Calculated properties

[DFT-PBE] Fe2CoNiB4 (Pm), 1 + 1 superlattice: average bond length from Co to its 7 closest atoms = 2.128 Å, average bond length from Ni to its 7 closest atoms = 2.145 Å